DFT results

Q: What does RPBE//r²SCAN+rVV10 give for the reaction O-Co(C5H5)* + MeOH → O-Co(OMe)* + CpH (co-reactant's ligand exchange; following O-H* + CoCp2 → O-Co(C5H5)* + CpH; the grafted Co is bonded to one O and one OH of the surface) on hydroxylated (101) surface of α-cristobalite SiO₂, 4.9 OH nm⁻², all single silanols (A = 1.63 nm² per surface cell) (remark: not checked against measurements; its electronic state is in doubt; the reference surface isn't in its lowest form; the reference surface relaxed to a lower form)?
A: The adsorption energy prior to reaction, negative for binding is -0.62 eV.

Q: What does r²SCAN+rVV10 give for the etch step Cl2(g) → Cl (on a further Ge) + Cl (on a further Ge), with the surface's Ge-Ge and Ge-Ge parted, and Ge-F formed (the first reaction of Cl2 near the Ge-Ge back bond of (*Ge)GeF3; once the site has reacted with 2 F2) on Ge(111), with one F on each top Ge atom (1.25 nm² cell) (remark: not checked against measurements; an adsorbed atom starts beneath the surface)?
A: The pre-reaction adsorption energy, negative for a bound state is -0.29 eV.

Q: What does RPBE//r²SCAN+rVV10 give for the reaction Ge2H6(g) → GeH3* + GeH3* (dissociative adsorption; the two halves go to facing atoms of two dimer rows) at whichever two nearby dimer atoms give the lowest path (bare Si and bare Si) on clean Si(001)-2×1, strained by +1.5% in its plane (2.44 nm² cell) (remark: not checked against measurements)?
A: The adsorption energy prior to reaction, negative for binding is -0.02 eV.

Q: What does RPBE//r²SCAN+rVV10 give for the ligand transfer F* + CCl4 → Cl* + CFCl3, which hands Cl to a top Al atom (originally bonded to 2 O and 2 F) on surface-fluorinated α-Al₂O₃(0001), 10.2 F nm⁻² (surface area of 1.37 nm² per cell) (remark: not checked against measurements; the starting site has a lower form)?
A: The pre-reaction adsorption energy, negative for a bound state is 0.41 eV, the energy of the separated products relative to the separated reactants is 0.03 eV, the E(adsorbed products) − E(separated reactants) is 0.38 eV and the E_des(product) is -0.34 eV.

Q: What does RPBE//r²SCAN+rVV10 give for the etch step (*N)SiF3 + CHF3(g) → *N(CHF2) + SiF4(g) (CHF3 breaking the last Si-N back bond; once the site has reacted with 2 HF) on β-Si₃N₄(0001) with NH₂ and NH coverages of 6.0 and 6.0 nm⁻² (simulation cell of 1.50 nm²) (remark: not checked against measurements)?
A: The pre-reaction adsorption energy (negative = favorable) is 0.17 eV, the E_rxn (non-interacting products minus non-interacting reactants) is -0.54 eV, the ΔE_rxn (separated reactants → separated products, best site found) is -0.69 eV and the final-state energy relative to the separated reactants (products still adsorbed) is -0.22 eV.